MACE-MPA-0 (machine-learned potential) gives ZrTi4N5 [I4/m] (+2% biaxial strain in the (001) plane, other dimensions held) a total energy per atom referenced to zero strain of 14.10 meV per atom and a direction-averaged in-plane stress σ_ip (positive for tension) of 10.39 GPa.
DFT (PBEsol) predicts that lithium niobate-type FeO3Ti has a largest local spin magnetic moment μ_spin of 3.387 μB and a structural energy difference relative to the R-3 form of 34.37 meV per atom. Measurements on FeO3Ti (R-3) find an ordered moment of 4 μB (for Fe, approximate, neutron diffraction).
HSE06@PBE predicts that monoclinic H2O4PRb [P2_1/c] has a calculated band gap E_g of 6.9 eV.
r2SCAN meta-GGA predicts that a sheet of BiSbSnTe4 (remark: doubtful) has a valence band maximum below the vacuum level of 5.2 eV.
r2SCAN meta-GGA gives ordered Ba1.5Sr0.5TiO4 [Amm2] (at the lattice parameters of Ba3SrZr2O8) (remark: doubtful) a CBM effective mass of 0.80 m0.
r2SCAN meta-GGA predicts that Fe2O9Ta2Zn2 [C2] has a calculated E_g sampled on the k-grid (possibly larger than the full-zone gap, set to 0 when less than 0.1 eV) of 0.70 eV.
DFT (PBE) gives AlO3Y [R-3c] ((0001) biaxial strain, ε = +2.25%) a calculated minimum direct energy gap of 4.785 eV.
r2SCAN meta-GGA gives CHfNW [R3m] (pressurized to 10 GPa) a density of states within about 0.2 eV of the Fermi energy of 0.286 states/eV per atom and an average Fermi velocity of 6.807 10⁵ m/s.
SevenNet-l3i5 (machine-learned potential) predicts that K2Sn2CS [P3m1] has a volume of 26 Å3/atom.
DFT (PBE) gives Cl2Hg [I-42d] a mass per unit volume of 4.099 g/cm³, an average distance from each atom to its closest neighbor of 2.552 Å, a unit cell dimension a of 6.377 Å, a c-axis length of 10.82 Å and a mean distance between the mercury site and the 4 closest atoms of 2.552 Å. As measured, Cl2Hg (Pnma) has a density of 5.44 g/cm³ (293 to 298 K).
DFT-LDA predicts that L10 PtZn [P4/mmm] (+1% biaxial strain in the (001) plane) has a lowest Γ-point phonon frequency excluding acoustic modes (imaginary reported as negative) of 168.5 cm⁻¹.
rev-vdW-DF2 gives ordered GeS0.25Se0.75 [Pm] a unit cell dimension a of 8.726 Å, a cell parameter along the b axis of 3.840 Å, a c-axis length of 10.90 Å, a mass per unit volume of 5.087 g/cm³, an average distance from each atom to its closest neighbor of 2.549 Å and an angle β between the conventional lattice vectors a and c of 90.07 deg.
MACE-MPA-0+D3(BJ) (machine-learned potential) gives Sr2BiTaO6 [P21/c] an isotropic shear modulus μ (Hill approximation) of 48.49 GPa, a polycrystalline Young's modulus (Hill) of 127.9 GPa, a polycrystalline Poisson's ratio ν (Hill average) of 0.319, a speed of sound (longitudinal, polycrystalline) of 4.957 km/s, an aggregate shear-wave velocity V_S of 2.558 km/s and a Debye characteristic temperature from elastic data of 347.2 K.
EAM (force field) predicts that B2 WMo [Pm-3m] (-0.75% biaxial strain in the (001) plane) has a lowest Γ-point phonon frequency excluding acoustic modes (imaginary reported as negative) of 198.3 cm⁻¹.
DFT (PBEsol) gives Ga5AlAs6 [Pm] a mean distance between the arsenic site and the 4 closest atoms of 2.454 Å.
WC predicts that BeCdClN [P3m1] has a volume of 17 Å3/atom.
DFT (PBE) gives Mg4S3Te [Cm] (at 4 GPa) a CBM effective mass of 0.27 m0.
DFT (PBE) gives 4H-CSi [P6_3mc] ((0001) biaxial strain, ε = +3%) a unit cell dimension a of 3.187 Å, a c-axis length of 10.08 Å, a mass per unit volume of 3.006 g/cm³, an average distance from each atom to its closest neighbor of 1.907 Å, a min. Si–1NN distance of 1.903 Å and a maximum first-shell bond length around silicon of 1.941 Å. As measured, unstrained CSi (4H, P63mc) has a = 3.081, c = 10.085 Å and a density of 3.2 g/cm³.
DFT (PBE) predicts that CHf5N4 [R-3m] has a density of states within about 0.2 eV of the Fermi energy of 0.306 states/eV per atom.
SevenNet-l3i5 (machine-learned potential) predicts that LuInGa2O6 [Cm] has a lowest Γ-point phonon frequency excluding acoustic modes (imaginary reported as negative) of 81.71 cm⁻¹.
PET-OMAD-S (machine-learned potential) gives CN5Nb3Zr3 [Cm] a formation enthalpy of -1.5 eV atom⁻¹.
GW (G0W0 from PBE) gives AlBP2 [P3m1] a calculated minimum direct energy gap of 2.015 eV.
r2SCAN meta-GGA gives δ-WN [P-6m2] a density of states within about 0.2 eV of the Fermi energy of 0.503 states/eV per atom and an average Fermi velocity of 7.221 10⁵ m/s.
PBE+D3(BJ) gives ordered Mg0.5Zn0.5SiO3 [R3] (remark: doubtful: it includes the strain energy of another functional's geometry) a formation enthalpy of -2.5 eV atom⁻¹.
DFT (PBE) gives LiCsBr2 [P4/mmm] a calculated minimum direct energy gap of 3.160 eV.
DFT (PBE) gives HfN [P6_3/mmc] a lowest Γ-point phonon frequency excluding acoustic modes (imaginary reported as negative) of 121.3 cm⁻¹.
GLLB-SC predicts that MgTa2O6 [P42/mnm] (at 4 GPa) has a CBM effective mass of 2.01 m0.
PET-OMat-S+D3(BJ) (machine-learned potential) predicts that Cl6PbTi [R3] (remark: without LO-TO splitting) has a maximum zone-center phonon frequency (no LO-TO splitting) of 316 cm⁻¹.
PET-MAD-S 1.6 (machine-learned potential) gives C3GePb3Sn [Pm] a volume of 21 Å3/atom.
DFT (PBEsol) predicts that CHfSeZr [R3m] ((0001) biaxial strain, ε = +2.4%) (remark: doubtful: the smearing may have much effect on the result) has a density of states at the Fermi level of 0.224 states/eV per atom.
HSE06@PBE predicts that α-Ga2O3 [R-3c] (+1.6% biaxial strain in the (0001) plane, other dimensions held) has a calculated minimum direct energy gap of 4.120 eV. In the lab, unstrained Ga2O3 (α (corundum), R-3c) shows a smallest direct gap of 5.3 eV.
PET-MAD-S 1.6 (machine-learned potential) predicts that N2TaV [P-6m2] (P-6m2 site ordering, fraction of unlike pairs = 100%) has an energy relative to the P3m1 ordering of 3.972 meV per atom.